{"compound": "Pd2RhMg8", "space_group": "No. 12", "method": "r2SCAN", "cell volume per atom [Å3/atom]": 18}
{"compound": "NaFrH2", "space_group": "No. 129", "method": "r2SCAN", "cell volume per atom [Å3/atom]": 23}